compound, case, theory, remark, "incorporation energy of ½N2 into the O vacancy (initial charge 0, final charge -1, Fermi energy at the CBM, negative if exothermic) [eV]", "incorporation energy of ½N2 into the O vacancy (initial charge +2, final charge -1, Fermi energy at the CBM, negative if exothermic) [eV]"
nitrogen substituting for oxygen in amorphous InGaZnO4, "O site, original bond lengths 1.83 Å (Ga) and 2.11, 2.18, 2.27 Å (In)", HISS, "a learned potential made the glass; not checked against measurements, and a related check on crystals missed; one site in one model", -0.59, -1.90